solid Cu2(C6H10)2(C2O4) (C6H10 has SMILES CCC#CCC, C2O4 has SMILES O=C([O-])C(=O)[O-]) (molecular crystal, space group P21/c, 2 formula units per primitive cell) was studied in rev-vdW-DF2 (remark: this method missed its lab check on differences between like compounds; probably too high, as the crystal has no thermal expansion or disorder), where its subl. entropy (298 K, 1 bar) equals 303 J/(mol K). Within rev-vdW-DF2, solid C3H9Cl3N2Si (SMILES CN(C)N(C)[Si](Cl)(Cl)Cl) (molecular crystal, sp. gr. P21/c, Z(primitive) = 4) (remark: this method missed its lab check on differences between like compounds; probably too high, as the crystal has no thermal expansion or disorder) is found to have a subl. entropy (298 K, 1 bar) of 195 J/(mol K). Within rev-vdW-DF2, the sublimation 2 CdCl2(s) → Cd2Cl4(g) (layered structure, space group R-3m, 1 formula unit per primitive cell) (remark: this method missed its lab check on differences between like compounds; probably too high, as the crystal has no thermal expansion or disorder) is found to have a subl. entropy (298 K, 1 bar) of 232 J/(mol K). the formation of CoC4O4(g) from 1/2 Co2(CO)8(s) (molecular crystal, sp. gr. P21/m, Z(primitive) = 4) was studied in rev-vdW-DF2 (remark: this method missed its lab check on differences between like compounds; probably too high, as the crystal has no thermal expansion or disorder), where its subl. entropy (298 K, 1 bar) equals 230 J/(mol K). Within rev-vdW-DF2, solid Sn(C6H12NS2)2(C4H9)2 (C6H12NS2 has SMILES CCCCN(C)C(=S)[S-], C4H9 has SMILES [CH2-]CCC) (molecular crystal, space group C2/c, 2 formula units per primitive cell) (remark: this method missed its lab check on differences between like compounds; probably too high, as the crystal has no thermal expansion or disorder) is found to have a subl. entropy (298 K, 1 bar) of 305 J/(mol K). Within rev-vdW-DF2, solid Cu(C5H2F7N2)2 (C5H2F7N2 has SMILES N=C(C(F)=C([NH-])C(F)(F)F)C(F)(F)F) (molecular crystal, sp. gr. P21/c, Z(primitive) = 2) (remark: this method missed its lab check on differences between like compounds; probably too high, as the crystal has no thermal expansion or disorder) is found to have a subl. entropy (298 K, 1 bar) of 261 J/(mol K). Within rev-vdW-DF2, the sublimation of crystalline PbBr2 as intact molecules (chain structure, space group Pnma, 4 formula units per primitive cell) (remark: this method missed its lab check on differences between like compounds; probably too high, as the crystal has no thermal expansion or disorder; the crystal's vibrations may need more k-points) is found to have a subl. entropy (298 K, 1 bar) of 182 J/(mol K). solid C4H14N2Si2 (SMILES CN(C)N1[SiH2]CC[SiH2]1) (molecular crystal, sp. gr. P21/c, Z(primitive) = 4) was studied in rev-vdW-DF2 (remark: this method missed its lab check on differences between like compounds; probably too high, as the crystal has no thermal expansion or disorder), where its subl. entropy (298 K, 1 bar) equals 204 J/(mol K). Within rev-vdW-DF2, solid Ru(C5Me5)(C5H7N2) (C5H7N2 has SMILES Cc1cc(C)[n-]n1) (molecular crystal, space group P212121, 4 formula units per primitive cell) (remark: this method missed its lab check on differences between like compounds; probably too high, as the crystal has no thermal expansion or disorder; a very soft mode may overstate the entropy and pressure) is found to have a subl. entropy (298 K, 1 bar) of 232 J/(mol K). Within rev-vdW-DF2, solid Zn(C11H22N2OPS)2 (C11H22N2OPS has SMILES CC(C)P([S-])(=NC(=O)N1CCCC1)C(C)C) (molecular crystal, sp. gr. P-1, Z(primitive) = 2) (remark: this method missed its lab check on differences between like compounds; probably too high, as the crystal has no thermal expansion or disorder; a very soft mode may overstate the entropy and pressure) is found to have a subl. entropy (298 K, 1 bar) of 325 J/(mol K). solid Sn(C5H8NS2)(Me)2Cl (C5H8NS2 has SMILES S=C([S-])N1CCCC1) (molecular crystal, space group P-1, 2 formula units per primitive cell) was studied in rev-vdW-DF2 (remark: this method missed its lab check on differences between like compounds; probably too high, as the crystal has no thermal expansion or disorder), where its subl. entropy (298 K, 1 bar) equals 235 J/(mol K). Within rev-vdW-DF2, solid Zn(C9H16NO)2 (C9H16NO has SMILES CCCCN=C(C)C=C(C)[O-]) (molecular crystal, sp. gr. P-1, Z(primitive) = 2) (remark: this method missed its lab check on differences between like compounds; probably too high, as the crystal has no thermal expansion or disorder) is found to have a subl. entropy (298 K, 1 bar) of 276 J/(mol K). solid Cu(C7H11N2)2 (C7H11N2 has SMILES CC([NH-])=CC1=NCCC1) (molecular crystal, sp. gr. P-1, Z(primitive) = 2) was studied in rev-vdW-DF2 (remark: this method missed its lab check on differences between like compounds; probably too high, as the crystal has no thermal expansion or disorder), where its subl. entropy (298 K, 1 bar) equals 256 J/(mol K). solid Sn(C4H10Se)2Cl4 (C4H10Se has SMILES CC[Se]CC) (molecular crystal, sp. gr. P21/c, Z(primitive) = 2) was studied in rev-vdW-DF2 (remark: this method missed its lab check on differences between like compounds; probably too high, as the crystal has no thermal expansion or disorder), where its subl. entropy (298 K, 1 bar) equals 266 J/(mol K). the sublimation of crystalline ZnCl2 as intact molecules (framework structure, space group Pna21, 4 formula units per primitive cell) was studied in rev-vdW-DF2 (remark: this method missed its lab check on differences between like compounds; probably too high, as the crystal has no thermal expansion or disorder), where its subl. entropy (298 K, 1 bar) equals 165 J/(mol K). Within rev-vdW-DF2, solid In(Me)3 (molecular crystal, space group R3) (remark: this method missed its lab check on differences between like compounds; probably too high, as the crystal has no thermal expansion or disorder; a very soft mode may overstate the entropy and pressure) is found to have a subl. entropy (298 K, 1 bar) of 180 J/(mol K).